Computed values

HISS gives a (010) film of K2NaGaAs2 (about 7 Å thick) an electron affinity of 1.07 eV.
HSE06 gives a boron-for-germanium substitution (BGe) in kesterite-type Cu2ZnGeTe4 (1/4 substitution) (remark: doubtful) a theoretical widest gap near the Fermi level of 0.660 eV.
HSE06 predicts that ordered In2BiSe0.25S0.75 (C222) has a volume of 26.8 Å³/atom.
AM05 predicts that neutral chromium on the titanium site (CrTi) in TiCr2Mn (F-43m) (32 atoms per supercell, pure elements as reference) (remark: doubtful: it includes the strain energy of another functional's geometry) has a formation energy of 0.28 eV.
r²SCAN gives a tungsten-for-titanium substitution (WTi) in G-phase Ti6Co7Al16 (1/6 substitution) (remark: doubtful: it includes the strain energy of another functional's geometry) a substitution energy of 0.61 eV.
SOGGA gives a palladium-for-lithium substitution (PdLi) in CsLi2BiBr6 (R-3) (1/6 substitution) (remark: doubtful: it includes the strain energy of another functional's geometry) a substitution energy of 3.65 eV.
HISS predicts that the (110) face of Y5Sc4Rh4 (I4/m) (8.3-Å-thick slab) (remark: doubtful: it includes the strain energy of another functional's geometry) has a surface energy of 1.19 J/m2.
HSE06 predicts that neutral nitrogen in an interstitial position (N_{i}) in Zr2Ta4C5Si (Pm) (24 atoms per supercell, pure elements as reference) (remark: doubtful: it includes the strain energy of another functional's geometry) has a formation energy of 0.40 eV.
PBEsol predicts that the (100) face of AcOCl (actinium oxychloride) (P4/nmm) (10.5-Å-thick slab) has an ionization energy of 5.09 eV.
MACE-MPA-0 (machine-learned potential) gives Co4Pt5Ni (P4/mmm) a bulk modulus of 231 GPa.
HSE06 gives a vanadium-for-tantalum substitution (site 1 of 2) in CuTaO3 (C2/m) (25% V-doped) a lattice constant a of 9.465 Å, a lattice constant b of 8.403 Å, a lattice constant c of 6.846 Å, a mean distance from the doped site to its 6 nearest neighbours of 1.924 Å and a change in volume per atom of -3.679 %.
r²SCAN predicts that Hf5Ru4In (P4/mmm) has a formation energy of -0.70 eV/atom.
r²SCAN predicts that ordered Mg0.5Cd0.5TiN2 (Pc) has a volume of 13.2 Å³/atom.
PBEsol predicts that the (100) face of NbMo2Al8 (C2/m) (9.1-Å-thick slab) has a work function of 3.98 eV.
mBEEF predicts that the (110) face of MgZrPdCu (F-43m) (6.8-Å-thick slab) has a work function of 3.80 eV.
r²SCAN predicts that a sodium-for-gallium substitution (NaGa) in chalcopyrite copper thiogallate (I-42d) (1/8 substitution) has a lattice constant a of 5.320 Å, a lattice constant c of 10.73 Å, a mean distance from the doped site to its 4 nearest neighbours of 2.553 Å and a change in volume per atom of 2.188 %.
HSE06 gives a copper-for-manganese substitution (CuMn) in YMnCrSi2 (I-4m2) (1/5 substitution) a density of states within about 0.4 eV of the Fermi level of 0.263 states/eV per atom, a spin polarisation near the Fermi level of -16.37 %, a net spin moment of the cell of 3.393 μB and a largest spin moment on one atom of 4.013 μB.
PBEsol gives a selenium-for-phosphorus substitution (SeP) in SrMgPd5P2 (P4/mmm) (1/8 substitution) a density of states within about 0.4 eV of the Fermi level of 0.350 states/eV per atom.
HSE06 predicts that the (110) face of CaMgYZn (F-43m) (7.8-Å-thick slab) has a work function of 3.39 eV.
LDA gives an atomically thin sheet of TiSnS3Se (Cm) (1-layer slab) (remark: doubtful) a work function of 6.42 eV.
HSEsol predicts that the (001) face of KHSe3 (P-1) (6.3-Å-thick slab) has an ionization energy of 5.67 eV.
r²SCAN gives the (110) face of KCuH2 (C2/m) (12.5-Å-thick slab) a surface energy of 0.43 J/m2.
PBEsol gives the (10-10) face of hexagonal Laves phase NbCr2 (4.2-Å-thick slab) a surface energy of 3.31 J/m2.
LDA gives the (010) surface of Sr4Cu2Al3 (C2/m) (6.0 Å film) a surface energy of 0.98 J/m2.
HISS gives the (001) face of LiPoO2Br (P21/m) (21.5-Å-thick slab) an ionization energy of 6.85 eV.
PET-OMat-S (machine-learned potential) predicts that a neutral molybdenum vacancy (VMo) (site 5 of 5) in TaWMo5 (I4mm) (35 atoms per supercell, pure elements as reference) has a formation energy of 3.31 eV.
PBEsol gives MgPb4S4Se (C2/m) a mean electron effective mass of 0.21 m_e.
PBEsol gives an aluminum-for-cadmium substitution (AlCd) (site 5 of 7) in Cd7STe6 (R3m) (1/21 substitution) a substitution energy of 0.29 eV.
rVV10 predicts that ordered Zr0.5Ti0.5I2 (Cm) has a bulk modulus of 28 GPa.
r²SCAN+D3(BJ) predicts that the (100) face of Y4CS3 (I4/mmm) (10.8-Å-thick slab) has a surface energy of 0.90 J/m2.
r²SCAN+rVV10 predicts that CsPbAs (R3m) has a mean electron effective mass of 0.50 m_e.
HISS predicts that Ti2InN (P63/mmc) has a density of states within about 0.2 eV of the Fermi level of 0.388 states/eV per atom.